| Compound | Space group | Theory | Calculated least direct gap [eV] |
|---|---|---|---|
| LaCrS3 | Pnma | r²SCAN | 0.79 |